Simulation summary

Q: What does DFT-r2SCAN give for the Mg$_2$Zn$_3$S$_3$Te$_2$ (11-20) surface (R3m) (4.1 Å film)?
A: The electron affinity χ is 2.72 eV.

Task: estimate the DFT-HSE06 result for V substituting for Zr in a sheet of ZrS2 (11.1% V) (remark: doubtful).
Answer: electron affinity χ 5.58 eV

Task: estimate the r²SCAN+D3(BJ) result for a sheet of Hf$_2$SnS$_6$ (P-31m) (3 layers).
Answer: electron affinity χ 5.84 eV

Task: estimate the optB88-vdW result for a sheet of YSiTe$_3$ (P-31m) (3 layers).
Answer: electron affinity χ 4.84 eV

Task: estimate the N12 result for the Hg$_2$Zn$_3$SeTe$_4$ (11-20) surface (R3m) (6.5 Å film).
Answer: electron affinity χ 3.76 eV

Q: What does HSEsol+SOC give for a sheet of Bi$_2$Sb$_2$S$_3$Te$_3$ (Pm) (2 layers) (remark: doubtful)?
A: The electron affinity χ is 5.08 eV.

Task: estimate the r²SCAN+D3(BJ) result for the (001) surface of SnO2 (Pnma) (11.3 Å film).
Answer: electron affinity χ 6.40 eV
In the lab, SnO2 (P42/mnm) shows an electron affinity of 4.8 eV.

Q: What does DFT-HSE06 give for the K$_2$PuCl$_6$ (110) surface (C2/m) (17.6 Å film)?
A: The electron affinity χ is 4.87 eV.

Q: What does DFT (LDA) give for the GaAl$_4$N$_5$ (001) surface (Immm) (21.7 Å film)?
A: The electron affinity χ is 3.57 eV.

Q: What does DFT (LDA) give for the (010) surface of InSb3Se6 (P21/m) (6.1 Å film)?
A: The electron affinity χ is 4.59 eV.

Q: What does HSEsol give for a sheet of AsO2 (Pnma) (1 layer)?
A: The electron affinity χ is 4.47 eV.

Q: What does DFT-PBEsol give for the Ba$_3$GeO (001) surface (Pnma) (3.7 Å film)?
A: The electron affinity χ is 2.17 eV.